First-principles data

SevenNet-0 (machine-learned potential) predicts that Pt8GeSi7 (Pm) (+3% biaxial strain in the (100) plane) has an energy relative to the unstrained cell of 10.10 meV/atom and a mean in-plane stress, positive in tension of 3.419 GPa.
LDA predicts that Mg2Cd2Se3Te (P3m1) has a lowest optical phonon at the zone centre (negative if imaginary) of 27.92 cm⁻¹.
LDA gives Ag2PbTiO4 (P-3m1) (at 4 GPa) a density of states within about 0.2 eV of the Fermi level of 0.509 states/eV per atom, a spin polarisation near the Fermi level of 48.34 % and a largest spin moment on one atom of 0.466 μB.
PBEsol predicts that Mg₃PSb (P3m1, no. 156) (at 2 GPa) has a lattice constant a of 4.307 Å, a lattice constant c of 6.748 Å, a density of 3.456 g/cm³, a mean distance to the nearest neighbour of 2.669 Å, a shortest distance from Sb to its first shell of neighbours of 2.731 Å and a longest distance from Sb to its first shell of neighbours of 3.010 Å.
vdW-DF-cx predicts that BeSnO2 (I-42d) has a mean electron effective mass of 0.47 electron masses.
PBEsol predicts that Ni₅AuZn₆ (Pmmm, no. 47) (-1% uniaxial strain along [100]) has a density of states within about 0.4 eV of the Fermi level of 0.348 states/eV per atom, an energy relative to the unstrained cell of 0.416 meV/atom and a uniaxial stress, positive in tension of -0.740 GPa.
PBEsol gives SiGe (Cm) a volume of 21 Å³ per atom.
HSEsol predicts that a sheet of MoSSe has a calculated band gap of 2.3 eV.